DFT results

L11 NiCu; SevenNet-0 (machine-learned potential); formation energy per atom 0.02 eV/atom
KNaBi2Hf4O12 in Pmm2; GGA-PBEsol; formation energy per atom -2.77 eV/atom
NaLi2Ag2F5 in Imm2; vdW-DF; formation energy per atom -2.30 eV/atom
Mg2AlTaO6 in Fm-3m; r²SCAN (remark: doubtful: it includes the strain energy of another functional's geometry); formation energy per atom -2.69 eV/atom
ScGe2SbS5 in P3m1, 2D form, layer number N = 1; PET-OMat-S (machine-learned potential) (remark: doubtful: it includes the strain energy of another functional's geometry); formation energy per atom -0.66 eV/atom
Zr6C5N in P-31m; LDA (remark: doubtful: it includes the strain energy of another functional's geometry); formation energy per atom -1.05 eV/atom
Ta3MoCo2 in Fmm2; GGA-PBEsol; formation energy per atom -0.22 eV/atom
Y4Bi3Sb in Pm-3m; MACE-MPA-0 (machine-learned potential); formation energy per atom -0.97 eV/atom